Simulation summary

copper zirconium oxide Cu2Zr2O5 in P-1 | DFT-r2SCAN | cell volume per atom 11.4 Å^3/atom
LuYMgSnO6 in P21 | an optimally tuned hybrid with spin-orbit coupling | computed VBM–CBM gap 6.69 eV
MgTi4Mn2 intermetallic in R-3m | DFT-r2SCAN | net spin moment 0.00 Bohr magnetons per atom
Ti17MnO3 in R3m | DFT-r2SCAN | shear elastic modulus 68 GPa | modulus of elasticity in tension 174 GPa